DFT results

## orthorhombic Rb2As2P (space group Fmmm, orthorhombic)
r2SCAN+rVV10 shifted to the HSE06 gap results
n(0): 2.63
ε_∞: 6.89
RI at 589 nm: 2.17
birefringence in the long-wavelength limit: 0.832
birefringence (λ = 589 nm): 0.592
direct-transition absorption onset at α = 1 × 10⁴ cm⁻¹: 1.41 eV

## monoclinic Rb3Al2P3 (space group P21/m, monoclinic)
r2SCAN+rVV10 results
electron effective mass at 4° from the c axis: 0.55 mₑ
electron effective mass along b: 0.59 mₑ
effective electron mass at 4° to the a* axis: 1.3 mₑ

## orthorhombic Sc6IrGa5 (space group Cmmm, orthorhombic)
r²SCAN results
shortest Sc–Ir bond length: 2.82 Å
shortest Sc–Ga bond length: 2.85 Å

## orthorhombic Sr3Ni2Ga9 (space group Immm, orthorhombic)
r²SCAN results
atomic volume: 19.9 A^3/atom

## orthorhombic MgZrAgSn (space group Pmmm, orthorhombic)
r²SCAN results
position of the reflectivity dip: 390 nm
dip reflectance: 44 %

## triclinic C12H12Cl3NO2 (space group P-1, triclinic)
r2SCAN+rVV10 shifted to the HSE06 gap results
n(589 nm) at 57° from the a axis: 0.00
refractive index at 25° from [001] at a wavelength of 589 nm: 1.97
n(589 nm) at 36° from the a axis: 2.10

## La3PTe2 (space group C2/c)
r2SCAN+rVV10 results
principal EFG component V_zz at the P site: -0.97 ×10²¹ V/m²
quadrupole asymmetry parameter for phosphorus: 0.16

## monoclinic LiTl(SeO4)2 (space group C2/m, monoclinic)
r²SCAN results
effective mass of electrons: 0.56 mₑ